Calculations on SiMe3(NHSiMe3) adsorbed on amorphous SiO2 with 4.1 Si-CH3 per nm² (coverage 0.69 per nm², intact) with RPBE-D3//r2SCAN+rVV10 (remark: not checked against measurements; one small patch, and a learned potential made the glass) yield an adsorption energy E_ads (negative = exothermic) of -0.73 eV.
With HSE06-D3//r2SCAN+rVV10, we obtain for aniline adsorbed on Si(100)-(2×1), with one Cl on each dimer atom (non-dissociative adsorption, θ = 0.85 nm⁻²) (remark: not checked against measurements) an adsorption energy E_ads (negative = exothermic) of -0.41 eV.
With HSE06-D3//r2SCAN+rVV10, we obtain for AlMe2Cl adsorbed on hydroxylated monoclinic HfO2(-111), with 2.3 terminal OH, 2.3 bridging OH and 2.3 H2O per nm² (coverage 0.76 per nm², intact) (remark: not checked against measurements; counts from the monomer, though the vapour can be largely dimers; a bond of the surface opens) an adsorption energy E_ads (negative = exothermic) of -2.33 eV.